In4 La3 O12 Y1 (space group Pm, #6)
functional: r2SCAN
conduction-band effective mass: 0.44 m₀

Ba1 Br2 Mg1 O2 Pb1 (space group Cm, #8)
functional: r2SCAN
conduction-band effective mass: 0.72 m₀

Ba2SrLu4O9 (space group R3)
functional: PBEsol
conduction-band effective mass: 0.41 m₀

Bi1 Br6 K1 Sr1 (space group P312, #149)
functional: PBEsol
conduction-band effective mass: 0.97 m₀

Al5 N2 P3 (space group R3m, #160)
functional: r2SCAN
conduction-band effective mass: 0.22 m₀

F1 La2 N1 Se1 (space group C2/m, #12)
functional: r2SCAN
conduction-band effective mass: 1.04 m₀

Ba1 S3 Ti1 (space group R3̄c, #167)
functional: r²SCAN+D3(BJ)-ATM
remark: doubtful: the gap is so narrow that the bands may be inverted
conduction-band effective mass: 0.27 m₀

Cd1 Hg2 S4 Zn1 (space group Amm2, #38)
functional: PBEsol+U
remark: doubtful: the gap is so narrow that the bands may be inverted
conduction-band effective mass: 0.05 m₀

Ge2 O3 S1 (space group Cm, #8)
functional: rVV10
conduction-band effective mass: 0.28 m₀

Cd1 Hg2 S5 Zn2 (space group I4̄m2, #119)
functional: r2SCAN
conduction-band effective mass: 0.12 m₀

Ba1 Pb4 S6 Sn1 (space group C2/m, #12)
functional: r2SCAN
conduction-band effective mass: 0.22 m₀

RbHgAuS2 (space group Cmme)
functional: r2SCAN
conduction-band effective mass: 0.46 m₀

MgSiO3 (space group Ibam)
functional: LDA
conduction-band effective mass: 0.50 m₀

Y2ScAu3O6 (space group C2/m)
functional: r²SCAN+D3(BJ)
remark: doubtful
conduction-band effective mass: 0.43 m₀

S1 Te4 Zn5 (space group I4̄m2, #119)
functional: r2SCAN
conduction-band effective mass: 0.13 m₀

C2 N2 S2 Zn1 (space group C2/m, #12)
functional: HSE06
conduction-band effective mass: 1.08 m₀

Cd5 Hg1 Te6 (space group P31m, #157)
functional: HSE06
conduction-band effective mass: 0.09 m₀

K1 Rb1 S5 (space group Cm, #8)
functional: EV93
conduction-band effective mass: 1.01 m₀

Al1 As1 P1 Tl1 (space group R3m, #160)
functional: r2SCAN
conduction-band effective mass: 0.05 m₀

Ag3SeF (space group R3)
functional: AK13
conduction-band effective mass: 0.49 m₀

MgBe2Zn2S5 (space group R3m)
functional: TASK
conduction-band effective mass: 0.42 m₀

MgCu2GeTe4 (space group I-42m)
functional: HISS
conduction-band effective mass: 0.31 m₀

YMoN3 (space group P21/m)
functional: PBEsol
conduction-band effective mass: 0.79 m₀

BaSrCdAs2 (space group Cmc21)
functional: optB88-vdW
conduction-band effective mass: 0.11 m₀

Ac1 La1 Na2 Se4 (space group P2/m, #10)
functional: mTASK
remark: doubtful
conduction-band effective mass: 0.66 m₀

K2 Si1 Te4 Zn1 (space group I4̄2m, #121)
functional: PBEsol
conduction-band effective mass: 0.31 m₀

Cl4 Li1 Mg1 Na1 (space group P2/m, #10)
functional: r²SCAN+D3(BJ)
conduction-band effective mass: 0.41 m₀

Cr1 Rb1 S2 (space group R3m, #160)
functional: MS-PBEl
conduction-band effective mass: 0.62 m₀

ScNbO4 (space group C2/c)
functional: rev-vdW-DF2
conduction-band effective mass: 1.50 m₀

As2 Cd1 P2 Pb1 Sr4 (space group Pm, #6)
functional: PBEsol
conduction-band effective mass: 0.79 m₀

Fr1 Te2 Y1 (space group P6₃/mmc, #194)
functional: MS1
conduction-band effective mass: 0.49 m₀

BeHgZnTe3 (space group Imm2)
functional: PBEsol
conduction-band effective mass: 0.08 m₀